Computed values

According to PBE, U3Sb4Te2 (Immm, orthorhombic) has a formation energy of -0.33 eV per atom.